Calculated properties

We ran SevenNet-0 (machine-learned potential) on rhombohedral C1 Mo1 Ti1 in R-3m and found that its lowest q = 0 optical phonon frequency ν_opt (minus sign if imaginary) is 68.45 cm⁻¹.

When tetragonal Ag2 Ge1 Hg1 S4 in I-4 is calculated with MACE-MPA-0 (machine-learned potential), the lowest q = 0 optical phonon frequency ν_opt (minus sign if imaginary) is 28.49 cm⁻¹.